DFT results

r²SCAN gives triclinic LiHC₂O₂ (P1̄) a per-axis rms displacement of Li atoms from equilibrium at 298 K of 0.129 Å, a per-axis rms displacement of H atoms from equilibrium at 298 K of 0.207 Å, a per-axis rms displacement of C atoms from equilibrium at 298 K of 0.111 Å and a per-axis rms displacement of O atoms from equilibrium at 298 K of 0.124 Å. r2SCAN+rVV10 gives rhombohedral Al1 Ge1 S1 (R3̄m) a per-axis rms displacement of Al atoms from equilibrium at 298 K of 0.103 Å, a per-axis rms displacement of Ge atoms from equilibrium at 298 K of 0.108 Å and a per-axis rms displacement of S atoms from equilibrium at 298 K of 0.104 Å. r²SCAN gives Ba3Zn5In2O11 (F-43m) a per-axis rms displacement of Ba atoms from equilibrium at 298 K of 0.097 Å, a per-axis rms displacement of Zn atoms from equilibrium at 298 K of 0.083 Å, a per-axis rms displacement of In atoms from equilibrium at 298 K of 0.073 Å and a per-axis rms displacement of O atoms from equilibrium at 298 K of 0.091 Å. r²SCAN gives cubic Y₃Ga₅O₁₂ (yttrium gallium oxide) (Ia3̄d) a per-axis rms displacement of Y atoms from equilibrium at 298 K of 0.063 Å, a per-axis rms displacement of Ga atoms from equilibrium at 298 K of 0.061 Å and a per-axis rms displacement of O atoms from equilibrium at 298 K of 0.071 Å. r²SCAN gives Zr3N4 (Pnma) a per-axis rms displacement of Zr atoms from equilibrium at 298 K of 0.063 Å and a per-axis rms displacement of N atoms from equilibrium at 298 K of 0.069 Å. r²SCAN gives monoclinic PdP₂ (palladium phosphide) (C2/c) a per-axis rms displacement of Pd atoms from equilibrium at 298 K of 0.069 Å and a per-axis rms displacement of P atoms from equilibrium at 298 K of 0.070 Å. r²SCAN predicts that trigonal SrAl₂H₂ (strontium aluminum hydride) (P3̄m1) has a per-axis rms displacement of Sr atoms from equilibrium at 298 K of 0.105 Å, a per-axis rms displacement of Al atoms from equilibrium at 298 K of 0.093 Å and a per-axis rms displacement of H atoms from equilibrium at 298 K of 0.167 Å. r²SCAN predicts that Ca2RhHfO6 (P21/c) has a per-axis rms displacement of Ca atoms from equilibrium at 298 K of 0.083 Å, a per-axis rms displacement of Rh atoms from equilibrium at 298 K of 0.049 Å, a per-axis rms displacement of Hf atoms from equilibrium at 298 K of 0.056 Å and a per-axis rms displacement of O atoms from equilibrium at 298 K of 0.080 Å. r2SCAN+U gives rhombohedral MgVO₂ (magnesium vanadium oxide) (R3̄m) a per-axis rms displacement of Mg atoms from equilibrium at 298 K of 0.063 Å, a per-axis rms displacement of V atoms from equilibrium at 298 K of 0.057 Å and a per-axis rms displacement of O atoms from equilibrium at 298 K of 0.064 Å. r2SCAN+rVV10 gives tetragonal Ag₂InGaTe₄ (silver indium gallium telluride) (I4̄2m) a per-axis rms displacement of Ag atoms from equilibrium at 298 K of 0.185 Å, a per-axis rms displacement of In atoms from equilibrium at 298 K of 0.133 Å, a per-axis rms displacement of Ga atoms from equilibrium at 298 K of 0.125 Å and a per-axis rms displacement of Te atoms from equilibrium at 298 K of 0.134 Å. r2SCAN+rVV10 predicts that stibnite Sb₂S₃ has a per-axis rms displacement of Sb atoms from equilibrium at 298 K of 0.125 Å and a per-axis rms displacement of S atoms from equilibrium at 298 K of 0.115 Å. r²SCAN predicts that orthorhombic Sm₂ZrS₅ (samarium zirconium sulfide) (Pnma) has a per-axis rms displacement of Sm atoms from equilibrium at 298 K of 0.080 Å, a per-axis rms displacement of Zr atoms from equilibrium at 298 K of 0.074 Å and a per-axis rms displacement of S atoms from equilibrium at 298 K of 0.082 Å. r²SCAN gives tetragonal Cu1 Ge1 In1 S4 (I4̄) a per-axis rms displacement of Cu atoms from equilibrium at 298 K of 0.130 Å, a per-axis rms displacement of In atoms from equilibrium at 298 K of 0.107 Å, a per-axis rms displacement of Ge atoms from equilibrium at 298 K of 0.098 Å and a per-axis rms displacement of S atoms from equilibrium at 298 K of 0.107 Å. r²SCAN predicts that Sr6CaZr(BO3)6 (R-3) has a per-axis rms displacement of Sr atoms from equilibrium at 298 K of 0.092 Å, a per-axis rms displacement of Ca atoms from equilibrium at 298 K of 0.083 Å, a per-axis rms displacement of Zr atoms from equilibrium at 298 K of 0.068 Å, a per-axis rms displacement of B atoms from equilibrium at 298 K of 0.082 Å and a per-axis rms displacement of O atoms from equilibrium at 298 K of 0.101 Å. r²SCAN predicts that Nd3Si2O8Cl (Pnma) has a per-axis rms displacement of Nd atoms from equilibrium at 298 K of 0.067 Å, a per-axis rms displacement of Si atoms from equilibrium at 298 K of 0.064 Å, a per-axis rms displacement of O atoms from equilibrium at 298 K of 0.086 Å and a per-axis rms displacement of Cl atoms from equilibrium at 298 K of 0.116 Å. r2SCAN+rVV10 gives TaS4 (C2/c) a per-axis rms displacement of Ta atoms from equilibrium at 298 K of 0.109 Å and a per-axis rms displacement of S atoms from equilibrium at 298 K of 0.131 Å. r2SCAN+rVV10 predicts that tetragonal Br1 N1 Th1 (P4/nmm) has a per-axis rms displacement of Th atoms from equilibrium at 298 K of 0.072 Å, a per-axis rms displacement of N atoms from equilibrium at 298 K of 0.081 Å and a per-axis rms displacement of Br atoms from equilibrium at 298 K of 0.105 Å. r²SCAN gives orthorhombic Ge1 O1 S1 Sr1 (Pbcm) a per-axis rms displacement of Sr atoms from equilibrium at 298 K of 0.102 Å, a per-axis rms displacement of Ge atoms from equilibrium at 298 K of 0.097 Å, a per-axis rms displacement of O atoms from equilibrium at 298 K of 0.108 Å and a per-axis rms displacement of S atoms from equilibrium at 298 K of 0.106 Å. r²SCAN gives tetragonal ZrTa₂N (zirconium tantalum nitride) (P4/nmm) a per-axis rms displacement of Zr atoms from equilibrium at 298 K of 0.060 Å, a per-axis rms displacement of Ta atoms from equilibrium at 298 K of 0.061 Å and a per-axis rms displacement of N atoms from equilibrium at 298 K of 0.066 Å. r²SCAN gives BiScO3 (R-3) a per-axis rms displacement of Bi atoms from equilibrium at 298 K of 0.094 Å, a per-axis rms displacement of Sc atoms from equilibrium at 298 K of 0.075 Å and a per-axis rms displacement of O atoms from equilibrium at 298 K of 0.095 Å. r²SCAN gives MnP-type RhSb a per-axis rms displacement of Rh atoms from equilibrium at 298 K of 0.076 Å and a per-axis rms displacement of Sb atoms from equilibrium at 298 K of 0.070 Å. r²SCAN predicts that tetragonal Mn-Fe-Al compound MnFe₃Al₄ (P4/mmm) has a per-axis rms displacement of Mn atoms from equilibrium at 298 K of 0.066 Å, a per-axis rms displacement of Fe atoms from equilibrium at 298 K of 0.072 Å and a per-axis rms displacement of Al atoms from equilibrium at 298 K of 0.071 Å. r²SCAN gives hexagonal Ag1 Nd3 S7 Si1 (P6₃) a per-axis rms displacement of Ag atoms from equilibrium at 298 K of 0.106 Å, a per-axis rms displacement of Nd atoms from equilibrium at 298 K of 0.085 Å, a per-axis rms displacement of Si atoms from equilibrium at 298 K of 0.081 Å and a per-axis rms displacement of S atoms from equilibrium at 298 K of 0.089 Å. r2SCAN+rVV10 predicts that tetragonal TlSe (I4/mcm) has a per-axis rms displacement of Tl atoms from equilibrium at 298 K of 0.193 Å and a per-axis rms displacement of Se atoms from equilibrium at 298 K of 0.156 Å. r2SCAN+rVV10 gives hexagonal B1 Cl3 (P6₃/m) a per-axis rms displacement of B atoms from equilibrium at 298 K of 0.186 Å and a per-axis rms displacement of Cl atoms from equilibrium at 298 K of 0.223 Å. r2SCAN+U gives Ba3CaFe2O9 (P63/mmc) a per-axis rms displacement of Ba atoms from equilibrium at 298 K of 0.088 Å, a per-axis rms displacement of Ca atoms from equilibrium at 298 K of 0.068 Å, a per-axis rms displacement of Fe atoms from equilibrium at 298 K of 0.061 Å and a per-axis rms displacement of O atoms from equilibrium at 298 K of 0.092 Å. r²SCAN gives monoclinic C2 Gd1 K1 O6 (C2/c) a per-axis rms displacement of K atoms from equilibrium at 298 K of 0.136 Å, a per-axis rms displacement of Gd atoms from equilibrium at 298 K of 0.084 Å, a per-axis rms displacement of C atoms from equilibrium at 298 K of 0.102 Å and a per-axis rms displacement of O atoms from equilibrium at 298 K of 0.133 Å. r2SCAN+rVV10 predicts that cubic Mg₃ZnTe₄ (magnesium zinc telluride) (P4̄3m) has a per-axis rms displacement of Mg atoms from equilibrium at 298 K of 0.139 Å, a per-axis rms displacement of Zn atoms from equilibrium at 298 K of 0.139 Å and a per-axis rms displacement of Te atoms from equilibrium at 298 K of 0.125 Å. r²SCAN gives tetragonal Ba1 F5 I1 Pb2 (P4/nmm) a per-axis rms displacement of Ba atoms from equilibrium at 298 K of 0.120 Å, a per-axis rms displacement of Pb atoms from equilibrium at 298 K of 0.110 Å, a per-axis rms displacement of I atoms from equilibrium at 298 K of 0.141 Å and a per-axis rms displacement of F atoms from equilibrium at 298 K of 0.139 Å. r²SCAN predicts that CaSeO3 (P21/c) has a per-axis rms displacement of Ca atoms from equilibrium at 298 K of 0.090 Å, a per-axis rms displacement of Se atoms from equilibrium at 298 K of 0.079 Å and a per-axis rms displacement of O atoms from equilibrium at 298 K of 0.107 Å. r²SCAN predicts that beta-ZnP₂ (P2₁/c) has a per-axis rms displacement of Zn atoms from equilibrium at 298 K of 0.091 Å and a per-axis rms displacement of P atoms from equilibrium at 298 K of 0.080 Å. r²SCAN gives hexagonal Au-In-Ga compound Au₂InGa₂ (P6₃/mmc) a per-axis rms displacement of Au atoms from equilibrium at 298 K of 0.104 Å, a per-axis rms displacement of In atoms from equilibrium at 298 K of 0.109 Å and a per-axis rms displacement of Ga atoms from equilibrium at 298 K of 0.108 Å.